Computed values

Ce4PuS10 (space group I4/m) | DFT-r2SCAN | energy separation to the next valence band of the same spin 0.06 eV